Computed values

We ran PBEsol on Mn<sub>4</sub>NbP<sub>2</sub> (001) in P4<sub>2</sub>/mnm, tetragonal (7.2 Å film) and found that its DOS within ~0.4 eV of E<sub>F</sub> is 1.137 states/eV per atom.
We ran r2SCAN on Cu substituting for Ni (13-fold site) in Fe3Co4Pt3Ni2 in Pm (1 in 6) and found that its DOS within ~0.4 eV of E<sub>F</sub> is 0.643 states/eV per atom, its spin polarization around the Fermi energy is -60.43 %, its total spin magnetic moment of the cell is 56.95 Bohr magnetons and its maximum site-projected spin moment is 3.099 Bohr magnetons.
When a bismuth-on-antimony substitution (BiSb) in InHf<sub>6</sub>Sb in Pm-3, cubic (1 in 4) is calculated with r2SCAN, the DOS within ~0.4 eV of E<sub>F</sub> is 1.014 states/eV per atom.
We ran r2SCAN on GaZr<sub>3</sub>N<sub>2</sub> in P6<sub>3</sub>/mmc, hexagonal and found that its DOS within ~0.4 eV of E<sub>F</sub> is 0.411 states/eV per atom.
We ran vdW-DF-cx on epsilon-FeSi-type NiSi and found that its DOS within ~0.4 eV of E<sub>F</sub> is 0.353 states/eV per atom.
When Al<sub>2</sub>AsSb in Amm2, orthorhombic is calculated with PBEsol, the DOS within ~0.4 eV of E<sub>F</sub> is 0.334 states/eV per atom.
We ran PBEsol on a gallium-on-aluminum substitution (GaAl) (next to 5 Al) in Al<sub>6</sub>RhBa in P4/mmm, tetragonal (1 in 24) and found that its DOS within ~0.4 eV of E<sub>F</sub> is 0.379 states/eV per atom.
When an aluminum-on-boron substitution (AlB) (next to 1 B and 8 Fe) in Fe<sub>6</sub>B<sub>2</sub>Ge in Immm, orthorhombic (1 in 8) is calculated with HSE06, the DOS within ~0.4 eV of E<sub>F</sub> is 0.289 states/eV per atom, the spin polarization around the Fermi energy is -31.48 %, the total spin magnetic moment of the cell is 66.08 Bohr magnetons and the maximum site-projected spin moment is 3.163 Bohr magnetons.
We ran BEEF-vdW on a neutral H interstitial in Ca6RuO8 in I4/mmm (30-atom cell) (remark: doubtful: the average over energy may be far from the value at the Fermi level itself, and can even change the other way) and found that its DOS within ~0.4 eV of E<sub>F</sub> is 0.234 states/eV per atom and its spin polarization around the Fermi energy is -82.73 %.
When Au<sub>2</sub>Pd<sub>6</sub>Pt in C2/m, monoclinic is calculated with r²SCAN+rVV10, the DOS within ~0.4 eV of E<sub>F</sub> is 1.365 states/eV per atom.
When Zn<sub>8</sub>V in I4/mmm, tetragonal is calculated with r²SCAN+rVV10, the DOS within ~0.4 eV of E<sub>F</sub> is 0.385 states/eV per atom, the spin polarization around the Fermi energy is 17.09 % and the maximum site-projected spin moment is 1.852 Bohr magnetons.
When a phosphorus-on-arsenic substitution (PAs) in Pt<sub>3</sub>La<sub>2</sub>As in Fmmm, orthorhombic (1 in 6) is calculated with PBEsol, the DOS within ~0.4 eV of E<sub>F</sub> is 0.494 states/eV per atom.
We ran r²SCAN+SOC on AuRhNb in I4mm, tetragonal and found that its DOS within ~0.4 eV of E<sub>F</sub> is 0.564 states/eV per atom.
When Zr<sub>3</sub>Hf<sub>5</sub>N<sub>8</sub> in P2/m, monoclinic is calculated with LDA, the DOS within ~0.4 eV of E<sub>F</sub> is 0.293 states/eV per atom.
When Au substituting for Pd (next to 8 Pd and 4 Pt) in Pt2Pd3 in I4/mmm (1 in 15) is calculated with HSE06, the DOS within ~0.4 eV of E<sub>F</sub> is 1.149 states/eV per atom.
We ran PBEsol on a neutral vacant antimony site (VSb) in SnLa<sub>6</sub>Sb in P4/mmm, tetragonal (32-atom cell) and found that its DOS within ~0.4 eV of E<sub>F</sub> is 1.212 states/eV per atom.
When FeZr<sub>3</sub> in Cmcm, orthorhombic is calculated with vdW-DF2, the DOS within ~0.4 eV of E<sub>F</sub> is 1.281 states/eV per atom.
When SnAg<sub>4</sub>Ba<sub>2</sub>As<sub>3</sub> in P-4m2, tetragonal is calculated with r2SCAN (remark: doubtful), the DOS within ~0.4 eV of E<sub>F</sub> is 0.327 states/eV per atom.
We ran HSE06 on a neutral In vacancy in CaCu2In in Pmma (32-atom cell) and found that its DOS within ~0.4 eV of E<sub>F</sub> is 0.339 states/eV per atom.
When TaW6Mo in P4/mmm is calculated with PBEsol, the DOS within ~0.4 eV of E<sub>F</sub> is 0.425 states/eV per atom.
We ran r²SCAN+rVV10+SOC on a molybdenum-on-tungsten substitution (MoW) in WCo<sub>2</sub>Si<sub>2</sub> in I4/mmm, tetragonal (1 in 5) and found that its DOS within ~0.4 eV of E<sub>F</sub> is 0.653 states/eV per atom.
We ran HSE06 on Ir<sub>2</sub>WNb in Pmmm, orthorhombic and found that its DOS within ~0.4 eV of E<sub>F</sub> is 0.543 states/eV per atom.
When a tungsten-on-niobium substitution (WNb) in NbHf<sub>4</sub>C<sub>5</sub> in I4/m, tetragonal (1 in 4) is calculated with LDA, the DOS within ~0.4 eV of E<sub>F</sub> is 0.240 states/eV per atom.
We ran rev-vdW-DF2 on a copper-on-nickel substitution (CuNi) in Ni<sub>3</sub>Mo<sub>4</sub> in P6/mmm, hexagonal (8.33% Cu) and found that its DOS within ~0.4 eV of E<sub>F</sub> is 1.122 states/eV per atom.
We ran r2SCAN on Ga substituting for Pb in PbO2 in Pnma (1 in 8) and found that its DOS within ~0.4 eV of E<sub>F</sub> is 0.711 states/eV per atom.
We ran PBEsol on a neutral vacant indium site (VIn) (next to 6 In and 8 Pd) in In<sub>4</sub>Pd<sub>3</sub>Ir in P4/mmm, tetragonal (32-atom cell) and found that its DOS within ~0.4 eV of E<sub>F</sub> is 0.377 states/eV per atom.
When YCo2SiP in I4mm is calculated with PBEsol, the DOS within ~0.4 eV of E<sub>F</sub> is 0.679 states/eV per atom, the spin polarization around the Fermi energy is 8.44 % and the maximum site-projected spin moment is 0.216 Bohr magnetons.
We ran rMGGAC on Al<sub>4</sub>ZrHf in F-43m, cubic and found that its DOS within ~0.4 eV of E<sub>F</sub> is 0.325 states/eV per atom.
We ran r2SCAN on CoNi4Al3 in Cmmm and found that its DOS within ~0.4 eV of E<sub>F</sub> is 0.609 states/eV per atom.
We ran r2SCAN on Nb substituting for Mg in AlB2-type MgB2 in P6/mmm (1 in 8) and found that its DOS within ~0.4 eV of E<sub>F</sub> is 0.259 states/eV per atom.
When In<sub>25</sub>Tl<sub>2</sub>Pd<sub>18</sub> in R3m, rhombohedral (far pair) is calculated with r2SCAN, the DOS within ~0.4 eV of E<sub>F</sub> is 0.260 states/eV per atom and the pairwise interaction energy ΔE<sub>int</sub> (positive = repulsive) is 0.008 eV.
We ran r²SCAN+rVV10 on Ti4AlGeC2 in P-6m2 and found that its DOS within ~0.4 eV of E<sub>F</sub> is 0.380 states/eV per atom.